Simulation summary

1. intermetallic Ta2AlCo5 (C222, no. 21): PBEsol+SOC total magnetic moment per atom 0.23 Bohr magnetons per atom
2. Mn2CuAs2O8 (P-1, no. 2): TPSSh total magnetic moment per atom 0.85 Bohr magnetons per atom
3. CoBi2O6 (cobalt bismuth oxide) (P-31m, no. 162), +2.4% uniaxial strain parallel to [0001]: HLE17 total magnetic moment per atom 0.33 Bohr magnetons per atom
4. La3FeO (lanthanum iron oxide) (Pm-3m, no. 221): DFT (r2SCAN) total magnetic moment per atom 0.57 Bohr magnetons per atom
5. intermetallic MnCoNiZn (F-43m, no. 216): DFT (r2SCAN) total magnetic moment per atom 1.21 Bohr magnetons per atom
6. intermetallic MnRuNiGa (I-4m2, no. 119): SCAN+rVV10 total magnetic moment per atom 1.03 Bohr magnetons per atom
7. OsHBr6 (C2/m, no. 12), external pressure of 2 GPa: DFT (LDA) total magnetic moment per atom 0.00 Bohr magnetons per atom
8. CoCdOS (P4/nmm, no. 129): WC total magnetic moment per atom 0.20 Bohr magnetons per atom
9. intermetallic CoRh2Ni (I-4m2, no. 119): DFT (LDA) total magnetic moment per atom 0.55 Bohr magnetons per atom
10. Cr3Rb3Se5S (Cm, no. 8): DFT (PBEsol) total magnetic moment per atom 0.75 Bohr magnetons per atom
11. VAu (P4/nmm), at 4 GPa: LDA (VWN) total magnetic moment per atom 0.13 Bohr magnetons per atom
12. intermetallic CrMn2Ni (Fm-3m, no. 225), under biaxial strain of +1.2% in the (001) plane: optPBE-vdW (remark: doubtful) total magnetic moment per atom 1.06 Bohr magnetons per atom
13. intermetallic CoNi2Pd (R-3m, no. 166): hybrid DFT (HSE06) (remark: doubtful: the cells may be in different spin or electronic states, so their differences needn't come from the stated change) total magnetic moment per atom 1.02 Bohr magnetons per atom
14. SrMn2As2 (strontium manganese arsenide) (P-3m1, no. 164), fixed SrMn2P2 cell: PBEsol+SOC total magnetic moment per atom 0.75 Bohr magnetons per atom
15. NaCrTiS4 (sodium chromium titanium sulfide) (Cm, no. 8): TPSSh total magnetic moment per atom 0.43 Bohr magnetons per atom
16. Cr2InGaO8 (chromium indium gallium oxide) (Imm2, no. 44), fixed Mo2InGaO8 cell: rVV10 total magnetic moment per atom 0.17 Bohr magnetons per atom